Computed values

Within r²SCAN molecular dynamics, one impact of a neutral 25 eV Ar atom on a-SiO$_{2}$ with an areal Si-CH$_{3}$ density of 4.1 per nm² (normal incidence, b = 1.54 Å and 1.40 Å to O atoms at 3.2 Å and 5.8 Å below the top respectively, T$_{s}$ = 0 K) (remark: not checked against measurements; the total energy wasn't well conserved; one trajectory, not a mean; a learned potential made the glass) is found to have an outgoing kinetic energy of the scattered argon projectile of 1.96 eV and a retained energy fraction of reflected Ar of 7.8 %.
One impact of a neutral 15 eV Ar atom on Si(100)-2×1 fully covered by F-Si-Si-F dimers (along the surface normal, aimed 0.1 Å off the midpoint of the widest opening between the top atoms, line of flight 1.89 Å from Si 1.2 Å down and 0.15 Å from Si 2.5 Å down from the top, substrate at 0 K) was studied in r²SCAN molecular dynamics (remark: not checked against measurements; one trajectory, not a mean), where its outgoing kinetic energy of the scattered argon projectile equals 0.86 eV, its retained energy fraction of reflected Ar equals 5.7 %, its exit angle of the scattered Ar from the surface normal equals 4 ° and its angular deflection of the scattered argon from its initial direction equals 176 °.
Within r²SCAN molecular dynamics, one impact of a neutral 50 eV Ar atom on clean Cu(111) surface (impact at 30° to the surface normal on a slab at 0 K, incoming line at perpendicular distances of 0.53 and 1.92 Å from two uppermost Cu atoms) (remark: one trajectory, not a mean) is found to have an outgoing kinetic energy of the scattered argon projectile of 8.15 eV, a retained energy fraction of reflected Ar of 16.3 %, an exit angle of the scattered Ar from the surface normal of 31 ° and an angular deflection of the scattered argon from its initial direction of 130 °.